{"formula": "dinickel germanide", "sg": "P6_3/mmc", "case": "at 9 GPa", "xc": "vdW-DF", "near-Fermi-level density of states (DOS, window half-width ≈ 0.2 eV) [states/eV per atom]": 0.647}
{"formula": "Co3InN", "sg": "Pm-3m", "case": "uniaxially strained by +2% along [111], zero transverse strain", "xc": "PBE", "magnetization M [μB/atom]": 0.59}
{"formula": "CdTaVO6", "sg": "P-1", "case": "P-1 atomic arrangement with 67% mixed pairs", "xc": "PET-MAD-S 1.6+D3(BJ) (machine-learned potential)", "vt (polycrystal) [km/s]": 2.790, "Debye temperature from elastic wave velocities [K]": 401.2}
{"formula": "NdAuAl", "sg": "P6_3/mmc", "xc": "PBEsol", "ΔHf [eV per atom]": -0.68}
{"formula": "CaHgOS", "sg": "P6_3mc", "case": "(0001) in-plane biaxial strain of +0.8%", "xc": "HSE06@PBE", "calculated band gap [eV]": 1.79}
{"formula": "ordered W0.5Mo0.5Al5", "sg": "P312", "xc": "PBE", "ΔHf [eV per atom]": -0.20}
{"formula": "Ni2Ga3", "sg": "P-3m1", "xc": "revPBE", "near-Fermi-level density of states (DOS, window half-width ≈ 0.2 eV) [states/eV per atom]": 0.308}
{"formula": "Sb2Se2Te", "case": "two-dimensional crystal, ε_biax = +0.8% in plane", "xc": "GLLB-SC", "hole effective mass (harmonic mean over directions) [m_0]": 0.493}